With r2SCAN+rVV10, we obtain for TaSnGaO6 (space group P6322) a density of 7.81 g/cm^3, an E_compound − E_competing phases of 197 meV atom⁻¹ and a cohesive energy of 5.83 eV/atom.
As measured, MgTe (phase not stated) has a cohesive energy of 2.86 eV per atom (heats of formation). With diffusion Monte Carlo on cohesion (with LDA's fixed nodes), we obtain for NiAs-type MgTe a diffusion Monte Carlo cohesive energy of 3.01 eV/atom.
With r2SCAN, we obtain for Ca3RuO5 (space group P21) (remark: the magnetic order is undecided) a net magnetic moment μ of 0.2 μB per atom.
Calculations on MgSrSi2F12 (space group P-3) with r2SCAN yield a net magnetic moment μ of 0.0 μB per atom.